Simulation summary

r²SCAN run on Pb3BiIr4O14 (space group R-3m) finished: volume = 12.4 Å³/atom
r²SCAN run on Mg3Hf5O13 (space group R-3), (11-20) surface finished: surface energy = 1.26 J/m2
HSE06 run on BaSr2Cu2Sc2O5Se2 (space group I4/mmm) finished: calculated least direct gap = 2.84 eV, calculated band gap with spin-orbit coupling = 2.76 eV
r²SCAN run on NaYP2S6 (space group P-1) finished: bulk modulus = 29 GPa
HSE06, as a correction to r²SCAN+rVV10 run on Cr2HfO8 (space group P-3m1), (0001) surface finished: ionisation energy by HSE06 = 9.55 eV, electron affinity by HSE06 = 6.15 eV
HSE06+D3 run on Rb2Cu2TeS (space group Pmma) finished: volume = 24.0 Å³/atom
r²SCAN+U run on NiSnF4 (space group P-1) finished: net moment = 0.00 μB/atom
HSE06 run on Li10BaLa4Al4SiO20 (space group I-42m) finished: net moment = 0.00 μB/atom
HSE06+D3 run on AlGeSe (space group R-3m) finished: energy of formation = -0.54 eV/atom
r²SCAN run on CaPd2Ga2 (space group I4/mmm), (103) surface finished: surface energy = 0.99 J/m2
r²SCAN run on Ir2Ga2Ge (space group Pbcn) finished: energy of formation = -0.45 eV/atom
derived from HSE06, and from the study of doping limits (r²SCAN+rVV10, against HSE06's band edges) run on Na4P2Se6 (space group C2/m) finished: span between the two doping limits = 1.53 eV
r²SCAN run on ZrAs2O7 (space group P21/c), (001) surface finished: surface energy = 0.85 J/m2
r²SCAN run on Li3Ti3Ta5Co8Si8 (space group Amm2), (021) surface, no spin (remark: may be polar) finished: surface energy = 2.33 J/m2
r²SCAN run on FeCo2Ni2 (space group P4/mmm) finished: shear modulus = 97 GPa, Young's modulus = 251 GPa
RPBE run on Pr13In4As10 (space group Immm) finished: adsorption energy of H by RPBE = -0.41 eV
r²SCAN, against HSE06's band edges run on ZnAl2GeN4 (space group I-42m), Ni on Ge's site finished: defect's donor level, below the conduction-band bottom = 3.08 eV, depth of Ni's deepest level = 1.75 eV, defect's acceptor level, above the valence-band top = 1.75 eV
r²SCAN run on YbMn2AsN (space group Cmcm) finished: density = 8.07 g/cm³, energy above competing phases = 7 meV/atom, cohesive energy = 4.15 eV/atom, states at Fermi level = 0.22 per eV per atom
r²SCAN+rVV10 run on CsLi2Bi (space group P63/mmc) finished: bulk modulus = 16 GPa
r²SCAN run on ScCo (space group Pm-3m) finished: shear modulus = 67 GPa, Young's modulus = 165 GPa
r²SCAN run on CsCl-type FeSi, (211) surface, no spin finished: surface energy = 2.32 J/m2
r²SCAN run on SrPd5Si (space group P4/mmm) finished: net moment = 0.00 μB/atom
r²SCAN+rVV10 run on NaBa4Sb3 (space group Pnma) finished: density = 4.85 g/cm³, energy above competing phases = 53 meV/atom, cohesive energy = 3.45 eV/atom
r²SCAN+U run on Fe4Sb2O9 (space group P321) finished: energy of formation = -1.59 eV/atom